DFT results

optB86b-vdW on r2SCAN geometries run on ZrSi2 (Cmcm), V migration by the vacancy mechanism, on Zr's site, paired with a vacancy of Zr, axes c < a < b (remark: the same calculation in r2SCAN missed its lab check; an upper bound) finished: extrinsic diffusion activation energy (fixed vacancy concentration) = 4.22 eV
optB86b-vdW on r2SCAN geometries run on Mo3Al (Pm-3n), Zr migration by the vacancy mechanism, on Mo's site, paired with a vacancy of Mo (remark: the same calculation in r2SCAN missed its lab check; an upper bound) finished: extrinsic diffusion activation energy (fixed vacancy concentration) = 3.17 eV
RPBE on r2SCAN geometries run on orthorhombic molybdenum mononitride (Pnma), Bi diffusion by exchange with a vacancy, on the Mo site, paired with a V_Mo, axes b < c < a (remark: the same calculation in r2SCAN missed its lab check; the perfect host can distort, which makes this less sure; a structure wasn't relaxed in its final electronic state) finished: extrinsic diffusion activation energy (fixed vacancy concentration) = 1.82 eV
RPBE on r2SCAN geometries run on cubic titanium carbide (Fm-3m), K diffusion by exchange with a vacancy, on the Ti sublattice, in a pair with one Ti vacancy (remark: the same calculation in r2SCAN missed its lab check; an upper bound; a lower path may be missing) finished: extrinsic diffusion activation energy (fixed vacancy concentration) = 0.59 eV
RPBE on r2SCAN geometries run on hexagonal niobium nitride (P-6m2), Sc diffusion by exchange with a vacancy, on the Nb sublattice, in a pair with one Nb vacancy (remark: the same calculation in r2SCAN missed its lab check) finished: extrinsic diffusion activation energy (fixed vacancy concentration) = 2.42 eV
optB86b-vdW on r2SCAN geometries run on Ru2Al3 (I4/mmm), Ga migration by the vacancy mechanism, on Al's site, paired with a vacancy of Al (remark: the same calculation in r2SCAN missed its lab check; an upper bound) finished: extrinsic diffusion activation energy (fixed vacancy concentration) = 0.77 eV
RPBE on r2SCAN geometries run on IrO2 (P42/mnm), Rh migration by the vacancy mechanism, on Ir's site, paired with a vacancy of Ir (remark: the same calculation in r2SCAN missed its lab check) finished: extrinsic diffusion activation energy (fixed vacancy concentration) = 3.90 eV
RPBE on r2SCAN geometries run on cubic ScAl (Pm-3m), Co diffusion by exchange with a vacancy, on the Al sublattice, in a pair with one Al vacancy (remark: the same calculation in r2SCAN missed its lab check; the whole cell distorts, so it may depend on the cell's size; an upper bound) finished: extrinsic diffusion activation energy (fixed vacancy concentration) = 2.27 eV
optB86b-vdW on r2SCAN geometries run on NbC (Fm-3m), Ge migration by the vacancy mechanism, on C's site, paired with a vacancy of C (remark: the same calculation in r2SCAN missed its lab check) finished: extrinsic diffusion activation energy (fixed vacancy concentration) = 3.26 eV
PBEsol on r2SCAN geometries run on orthorhombic rhodium silicide (Pnma), Au diffusion by exchange with a vacancy, Si sublattice, paired with V_Si, lattice parameters b < a < c (remark: the same calculation in r2SCAN missed its lab check) finished: extrinsic diffusion activation energy (fixed vacancy concentration) = 0.33 eV
PBEsol on r2SCAN geometries run on tetragonal niobium trialuminide (I4/mmm), Zr diffusion by exchange with a vacancy, on the Al sublattice, in a pair with one Al vacancy (remark: the same calculation in r2SCAN missed its lab check) finished: extrinsic diffusion activation energy (fixed vacancy concentration) = 1.17 eV
optB86b-vdW on r2SCAN geometries run on HfN (Fm-3m), Y migration by the vacancy mechanism, on Hf's site, paired with a vacancy of Hf (remark: the same calculation in r2SCAN missed its lab check) finished: extrinsic diffusion activation energy (fixed vacancy concentration) = 4.68 eV
r²SCAN run on Ti2AlN (P63/mmc), Sn migration by the vacancy mechanism, on Al's site, paired with a vacancy of Al (remark: this method missed its lab check) finished: extrinsic diffusion activation energy (fixed vacancy concentration) = 0.49 eV
RPBE on r2SCAN geometries run on cubic trimolybdenum silicide (Pm-3n), Au diffusion by exchange with a vacancy, on the Mo sublattice, in a pair with one Mo vacancy (remark: the same calculation in r2SCAN missed its lab check; an upper bound) finished: extrinsic diffusion activation energy (fixed vacancy concentration) = 1.42 eV
r²SCAN run on NbSi2 (P6222), Ca migration by the vacancy mechanism, on Si's site, paired with a vacancy of Si (remark: this method missed its lab check) finished: extrinsic diffusion activation energy (fixed vacancy concentration) = 0.40 eV
RPBE on r2SCAN geometries run on Ni2Al3 (P-3m1), Si migration by the vacancy mechanism, on Al's site, paired with a vacancy of Al (remark: the same calculation in r2SCAN missed its lab check) finished: extrinsic diffusion activation energy (fixed vacancy concentration) = 0.90 eV